Calculated properties

Crystal  Theory  Remark  Activation enthalpy at 298 K (one step, from separated reactants) [kJ/mol]  Activation entropy at 298 K and 1 bar (one step, from separated reactants) [J/(mol K)]
gas-phase reaction Mo(OMe)6 + H2O → Mo(OH)(OMe)5 + MeOH  PBE0-D3(BJ)  not checked against measurements; the barrier from the reactants' complex may be much higher  58.5  -178